Computed values

According to r2SCAN+SOC, a W-for-vanadium substitution in A15 V3Pt in Pm-3n (1 out of 24) has a mean density of states in a window of roughly ±0.4 eV centred on E_F of 1.137 states/eV per atom.
According to hybrid DFT (HSE06), the (11-20) surface of InCuGa2O4 (indium copper gallium oxide) in P-6m2 (film thickness 6.0 Å) (remark: doubtful: the cells may differ in a second way, such as a distortion that only some of them made, so their differences needn't come from the stated change) has an ionization potential of 5.1 eV.